Computed values

Compound, Space group, Method, Calculated bandgap [eV], experiment
hexagonal AgAlO2, P63/mmc, DFT-LDA, 1.71, "AgAlO2 (β, cristobalite type): band gap = 2.95 eV"
InGa2AlAs4, P-4m2, PBE+D4, 0.37, -